{"compound": "ZnPdY", "space_group": "Cmcm, #63", "method": "r²SCAN", "Y 4d contribution to N(EF) in states per eV per Y atom": 0.81, "Pd 4d contribution to N(EF) in states per eV per Pd atom": 0.12, "Zn 3d contribution to N(EF) in states per eV per Zn atom": 0.008}
{"compound": "C26H22MnN12", "space_group": "P-1, #2", "method": "r2SCAN+rVV10", "mean Mn Bader volume [Å3]": 10.4, "mean C Bader volume [Å3]": 10.5, "mean N Bader volume [Å3]": 13.9, "mean H Bader volume [Å3]": 6.1}
{"compound": "Al2Fe6Y3", "space_group": "Im-3m, #229", "method": "r²SCAN", "mean Y Bader volume [Å3]": 16.7, "mean Fe Bader volume [Å3]": 17.2, "mean Al Bader volume [Å3]": 15.4}
{"compound": "SnIr2Mg4Ge", "space_group": "P-6m2, #187", "method": "r²SCAN", "Ge 4s orbital occupancy per atom": 1.6, "normalized first moment of the occupied Ge 4s projected density of states about EF [eV]": -9.00, "Ge 4p orbital occupancy per atom": 3.4, "normalized first moment of the occupied Ge 4p projected density of states about EF [eV]": -3.40}